Compound & Space group & System & Theory & Remark & Result \\
\hline
wurtzite GaN with Sc on 8.33% of the cation sites & - & (0001) film at 0% biaxial strain, one quasi-random Ga44Sc4N48 cell, uniform polarization reversal through the layered hexagonal structure & GGA-PBEsol & not checked against measurements & ΔE_sw (switching barrier) 488.6 meV per formula unit; ΔE(reversed − initial), same dopant site occupancy 0.0 meV per formula unit \\
reaction TaO(OH)2-OTaO(OH)2 + CH3COOH (aq, Ta-O cleavage, Ta2O5 cluster model) & - & extra explicit waters: 3, etchant: 1 M, path: new group binds to the metal first & ωB97M-V/C-PCM//B3LYP-D4 & this method missed its lab check; includes the metal's uptake of water; the metal may hold too few waters; forms with a further bridge, which can be much lower, were left out & G(product complex) − G(separated reactants) at 25 °C -91.0 kJ mol⁻¹ \\
substitutional Hf impurity at a lattice site 2.4 Å beneath the (111) surface of Al & - & - & rev-vdW-DF2 & - & signed vertical distance of Hf above the clean slab's top atoms -2.35 Å; off-center displacement of Hf 0.04 Å; nearest-neighbor Hf–Al distance 2.86 Å; atoms-in-molecules (AIM) charge of hafnium 0.59 e; greatest distance moved by a host atom 0.10 Å \\
CH3 adsorbed on Si-terminated ZrSi2(021) (axes c < a < b) & - & - & detailed balance with unit sticking on optB88-vdW//rev-vdW-DF2 & the same calculation in rev-vdW-DF2 missed its lab check on binding energies & log10 k_des (s⁻¹) at 200 °C -11.7; log10 k_des (s⁻¹) at 300 °C -6.8; log10 k_des (s⁻¹) at 400 °C -3.4 \\
Au on Ta's site in amorphous Ta4N5 & - & mean over sites & PBEsol on r2SCAN geometries & not checked against measurements; a learned potential made the glass & substitution energy relative to bulk Au and bulk Ta 3.18 eV \\
Si (silicon) & - & S–vacancy complex (S_Si–V_Si), charge -1, spin 1/2, about Cs symmetry, nucleus: S with 3 Si at 2.31 Å, part of the defect, 3.76 Å from the atom with the most spin & HSE & sensitive to the k-mesh & e²Qq/h of ³³S 23.8 MHz; quadrupolar asymmetry parameter η_Q 0.01; Voronoi spin population of the atom 0.008 electrons; p-orbital spin population in the atom's PAW sphere 0.001 electrons; N_d↑ − N_d↓ in the atom's PAW sphere 0.001 electrons \\
the gas-phase dissociative ionization e⁻ + Ni(CO)3(CNMe) → Ni(CO)2(CNMe)⁺ + CO + 2 e⁻ & - & CNMe: methyl isocyanide & B2GP-PLYP-D3(BJ)//ωB97X-D3(BJ) & not checked against measurements; the double hybrid and the other functionals disagree & E_th (thermochemical, 0 K) 10.17 eV \\
bare TiC(100) & - & reaction HfCl4 → HfCl3* + Cl* at a full inhibitor layer of butanethiol (bound by BuSH → C4H9S* + H*; 2.5 per nm²), 1.21 nm² cell & r2SCAN+rVV10 & an unconfirmed saddle & Hf–Cl distance between the reacting atoms in the transition state 3.43 Å; Hf–Ti distance between the reacting atoms in the transition state 3.16 Å; Cl–C distance between the reacting atoms in the transition state 5.10 Å \\
SiI3 adsorbed on Mo(321) & - & - & rev-vdW-DF2 & some starts fell apart, so it may be short-lived & net charge of the adsorbed species by Bader analysis -0.75 e; work-function difference between the surface with and without the adsorbate, one adsorbate per 1.11 nm² -0.37 eV; highest harmonic vibrational frequency of the adsorbate 196 cm⁻¹ \\
a-In–Ga–Zn–O with cation ratio In:Ga:Zn = 4:1:1 & - & In atom (neighbours O at 2.07, 2.11, 2.13, 2.17, 2.19 and 2.47 Å; nearest metal In at 3.23 Å; 5.08 Å from the defect) at an O vacancy holding one H (charge 0; as H on metal; the missing O was bonded to 3 In and 1 Zn; nearest metals In at 1.9 Å, Ga at 1.9 Å, In at 2.5 Å, In at 3.0 Å and Zn at 3.0 Å) & r²SCAN & not checked against measurements; a learned potential made the glass; the structure isn't a minimum in HSE06; it may ionize in a larger cell; this method's Ga and In couplings were 30 to 70% too small in two measured radicals; the isotropic part lacks core polarization; this form is never the stable one in HSE06 & isotropic hyperfine interaction with the indium-115 nucleus 37.0 MHz; principal hyperfine parameter A_ii of ¹¹⁵In (smallest in magnitude) 36.3 MHz; principal ¹¹⁵In hyperfine coupling constant of intermediate magnitude 36.5 MHz; principal value of A(¹¹⁵In) with the largest magnitude 38.1 MHz \\
conversion of adsorbed RuH2(PF3)4 and adsorbed hydrogen into adsorbed RuH(PF3)4 and adsorbed H2 on Ru(0001) & - & - & RPBE//rev-vdW-DF2 & this method puts whole depositions too far uphill; an adsorbed state has a lower form, perhaps behind a barrier; a bond is so stretched that an adsorbate may be little more than its pieces & energy change of the surface reaction, each species adsorbed on its own -0.18 eV \\
gaseous RhCp(CO)(SMe2) & - & name: carbonyl(cyclopentadienyl)(dimethyl sulfide)rhodium & ωB97X-D3(BJ) & - & zero-point energy E_ZP 4.675 eV \\
Cu(cyclo[CH2CH2CHCHCH2CHCHCH])(hfac) adsorbed on Al-terminated θ-CuAl2(001) & - & hfac: hexafluoroacetylacetonate & RPBE//rev-vdW-DF2 & the same calculation in rev-vdW-DF2 missed its lab check; a pose with a barely broken bond is lower; some starts fell apart, so it may be short-lived & formation energy w.r.t. Cu(s) + CH4(g) + H2O(g) + HF(g) + H2(g) 20.10 eV \\
low-cristobalite SiO2(101) with 4.9 single silanol groups per square nanometre & - & reaction Sn-O-H* + HfCl4 → Sn-O-HfCl3* + HCl (next cycle's ligand exchange; following O-H* + SnCl4 → O-SnCl3* + HCl and then O-SnCl3* + H2O → O-SnCl2(OH)* + HCl and then O-SnCl2(OH)* + H2O → O-SnCl(OH)2* + HCl and then O-SnCl(OH)2* + H2O → O-Sn(OH)3* + HCl; the grafted Sn is bonded to one O and one OH of the surface), cell cross-section 1.63 nm² parallel to the surface & transition-state theory on RPBE//r2SCAN+rVV10 & r2SCAN+rVV10 missed its lab check on barriers; a lower path may exist; the products lie above the transition state & log10 k_ads→TS (k in s⁻¹) at 100 °C 0.7; log10 k_ads→TS (k in s⁻¹) at 200 °C 3.4; log10 k_ads→TS (k in s⁻¹) at 300 °C 5.2; log10 k_ads→TS (k in s⁻¹) at 400 °C 6.5 \\
a-TiO2 slab with 4.1 surface OH per nm² & - & reaction O-H* + Ru(EtCp)2 → O-Ru(EtCp)* + EtCpH (Ru(EtCp)2 = bis(ethylcyclopentadienyl)ruthenium) at a full inhibitor layer of 3-hexyne (bound by hexyne + H* → C6H11*; 2.7 per nm²), in-plane cell area 1.46 nm², pressure of the gas 10 Pa & transition-state theory on optB88-vdW//r2SCAN+rVV10 & not checked against measurements; an unconfirmed saddle; one patch of a glass that a learned potential made; the separated products may be too high; with estimated vibrations & log10 of the net rate per site in s⁻¹ at 150 °C, ignoring competing reactions -29.4; log10 of the net rate per site in s⁻¹ at 250 °C, ignoring competing reactions -24.1; log10 of the net rate per site in s⁻¹ at 350 °C, ignoring competing reactions -20.5 \\
fcc Ir(111) surface covered by a thin Al2O3 layer quenched from the melt & - & areal atomic density of layer 49 nm⁻², 2 samples averaged, 102 Å² periodic surface cell & LAK + Boltzmann transport & the same calculation in r2SCAN missed its lab check; a learned potential made the layer & diffuse scattering fraction 1 - p (0 for specular scattering) 0.794; thickness-normalized surface resistivity contribution, Δρ·t per surface, thick film 4.70 μΩ cm nm \\
c-indium oxide & - & In-site Ge, charge +1, on the In site with 6 O at 2.18 Å, atom: In with 6 O at 2.11 to 2.29 Å, 3.3 Å from the defect & r²SCAN & - & In Bader charge q (ground state) 1.93 e; shift in the QTAIM atomic charge of In from its value in the defect-free crystal -0.01 e \\
gas-phase dissociative electron attachment e⁻ + InMe2(SiMe3) → InMe(SiMe3)⁻ + CH3 & - & - & PBE0-D3(BJ)//ωB97X-D3(BJ) & not checked against measurements & E_th (thermochemical, 0 K) 1.34 eV \\
W & Pm-3n & H trapped at a vacancy, the lowest of the inequivalent W sites, H next to 4 W & r²SCAN & - & ZPE-uncorrected E_bind(H_i–vacancy) with attraction taken as positive 0.92 eV; interstitial H–vacancy binding energy including zero-point energy (positive = attractive) 1.01 eV \\
H3PO4-induced Ge-Ge bond breaking in Ge(GeH3)(OH)2-GeH3 (a germanium cluster model) in water & - & associative attack at 1 molar etchant, with 3 more water molecules included explicitly & PBE0-D3(BJ)/SMD//B3LYP-D4 & this method missed its lab check; ωB97M-V's barriers for Ge and SiGe are far above those from measured etch rates & Gibbs free energy barrier at 25 °C (largest rise from the reactants or any preceding minimum) 133.8 kJ mol⁻¹; log10 of the Eyring rate constant per bond (s⁻¹) at 25 °C and 1 M etchant -10.7 \\
amorphous HfO2 surface with OH at an areal density of 6.7 nm⁻² & - & Cl atom (in Cl3Hf; bonded to Hf, and to Hf of the surface) of the adsorbed product of the step O-H* + HfCl4 → O-HfCl3* + HCl, θ = 0.84 nm⁻² & PBEsol ΔSCF on r2SCAN+rVV10 geometries & not checked against measurements; one small patch, and a learned potential made the glass; the product may have lower forms & Cl 2p3/2 core-electron binding energy shift (ΔCEBE) relative to Cl bound to Hf in an isolated HfCl4 molecule -2.88 eV \\
reaction Rh(acac)(CO)2* → Rh(acac)(CO)* + CO* on Rh(111) precovered with 5.1 O per nm² & - & 1.57 nm² cell, acac: acetylacetonate & RPBE//rev-vdW-DF2 & - & transition-state energy referenced to the vapor-phase reactant 0.57 eV; transition-state energy relative to that on the clean surface, both referenced to the gas phase 1.01 eV \\
gas-phase reaction AlCl2(NMe2) → AlHCl2 + MeN=CH2 & - & - & transition-state theory on CCSD(T)//PBE0-D3(BJ) & not checked against measurements; the saddle lies below the separated products & log10 of the first-order rate coefficient at the high-pressure limit, in s⁻¹, at 200 °C -5.3; log10 of the first-order rate coefficient at the high-pressure limit, in s⁻¹, at 300 °C -2.0; log10 of the first-order rate coefficient at the high-pressure limit, in s⁻¹, at 400 °C 0.3 \\
added Na atom in a-Y2Si2O7 & - & charge q = +1, E_F − E_VBM = E_g/2, mean of the per-cell minimum-energy sites & PBEsol on r2SCAN geometries & not checked against measurements; a learned potential made the glass; the glass settled further in some cells & solution energy with bulk sodium as the reference state -1.83 eV; formation energy with μ_Na set to the energy of an isolated Na atom -2.98 eV \\
amorphous InGaZnO4 of low density (5.24 g/cm³) & - & Zn atom (bonded to 4 O; 3.89 Å from the defect) at interstitial H (charge -1; as a hydroxyl; nearest metals Ga at 2.4 Å, Zn at 2.5 Å, Zn at 2.5 Å, In at 2.6 Å and In at 3.1 Å) & HSE06 on r2SCAN geometries & such values missed their lab check; a learned potential made the glass; metals trap two of the electrons, and in HSE06 such forms are almost never as stable as charge +1; includes a lasting rearrangement of the glass & nuclear quadrupole coupling constant C_Q of ⁶⁷Zn 29.7 MHz \\
interstitial H in a non-crystalline In-Ga-Zn mixed oxide (In:Ga:Zn = 1:4:1 by moles of metal) & - & structure 7, 174 atoms per cell & r2SCAN + transition-state theory & a learned potential made the glass; not checked against measurements & D_H/D_D at 100 °C 1.5; D_H/D_D at 200 °C 1.5; D_H/D_D at 300 °C 1.5; D_H/D_D at 400 °C 1.5 \\
reaction TiI4* + SiCl3* → TiI3* + SiCl3I* on Si-terminated TiSi(210) (axes b < c < a) & - & - & rev-vdW-DF2 & close to its periodic image, so may depend on the cell's size; a lower path, on which other bonds change too, may exist; a much lower path may exist & r(Ti···I) of the scissile bond in the transition structure 2.99 Å; I-Si bond length in the transition state (forming bond) 2.69 Å; magnitude of the TS imaginary frequency with the slab atoms held fixed 41 cm⁻¹; Q_ads^TS (Bader, net) -0.64 e; ZPE(TS) − ZPE(reactant state) 0.00 eV \\
an O vacancy with added N near the interface of amorphous SiO2 on amorphous InGaZnO4 & - & 0.3 Å into the amorphous SiO2 from interface 1 & HISS & one site in one model; a nearby site is lower; a lower state of another sort isn't counted; includes a wider rearrangement of the stack; not checked against measurements & energy gain on capture of a free N atom (positive if bound) without change of the charge state +2 2.52 eV; binding energy of N relative to a free N atom (positive if bound), Fermi level at midgap of amorphous InGaZnO4 3.45 eV \\
non-crystalline In-Ga oxide of metal composition In:Ga = 3:1 & - & O atom (neighbours Ga at 1.84 Å (which has 4 O), In at 2.10 Å (6 O), In at 2.17 Å (6 O); 2.51 Å from the defect) at an O vacancy (charge 0; the missing O was bonded to 1 In and 2 Ga; nearest metals Ga at 1.5 Å, In at 1.9 Å, Ga at 2.4 Å, Ga at 2.7 Å and Ga at 3.5 Å) & r2SCAN with half a core hole & such values missed their lab check; a learned potential made the glass & change in oxygen K-edge X-ray absorption onset energy from that of the same atom without the defect -0.38 eV; O K-edge XAS centroid shift vs. the same atom in the defect-free structure -0.43 eV \\
Ta-terminated rock-salt TaN(111) / CsCl-type NiAl(110) junction & - & bottom-to-top order, 11:8 surface-cell match, maximum strain 1.8%, 8° twist between close-packed rows of successive crystals & GGA-PBEsol & the same calculation in r2SCAN missed its lab check; an idealized interface & interfacial work of adhesion between the TaN underlayer and the NiAl overlayer 4.19 J/m^2 \\
clean Si-Co-Si trilayer-terminated CoSi2(111) & - & surface Co atom (bonded to 6 Si, and to O and Mo of the adsorbate; 0.5 Å below the adsorbate-free surface's top heavy atom; one of 2 alike) beside intact adsorbed MoO2Cl2, θ = 0.91 nm⁻² & RPBE ΔSCF on r2SCAN+rVV10 geometries & its lab check passed, but had no case like this; partly dissociated, with a bond stretched by over 18%; its calibration, in a metal, may not carry over & Co 2p3/2 core-level binding energy relative to E_F (calibrated against one experimental peak) 778.53 eV \\
β-Si3N4(0001) with 6.0 NH2 and 6.0 NH per nm² & - & band of the N-H stretch of weakly hydrogen-bonded NH bonded to two Si (one mode per cell) at the reacting site after the step N-H* + MoF6 → N-MoF5* + HF, 1.5 nm² cell & GGA-PBEsol & the product may have lower forms & avg. bond length (stretching bonds) 1.030 Å \\